{"formula": "Al2O3 on indium-terminated (001) InAs", "case": "In atom (bonded to 4 As at 2.63 to 2.64 Å; 6.7 Å into the InAs from the interface) in a stack", "xc": "DFT-HSE06", "remark": "one small model of the interface", "ground-state IAO charge of In [e]": 0.26}
{"formula": "a-HfO2-coated a-In2O3", "case": "In atom (bonded to 4 O at 2.02 to 2.06 Å; 3.6 Å from the defect's centre; 2.7 Å into the amorphous In2O3 from the interface) at an O vacancy with added 2 H (charge +4; 0.3 Å into the amorphous In2O3 from the interface) in a stack", "xc": "DFT-HSE06", "remark": "one small model of the interface; includes a wider rearrangement of the stack; atoms move off their sites; the passivant doesn't stay bonded at the defect", "ground-state IAO charge of In [e]": 1.28}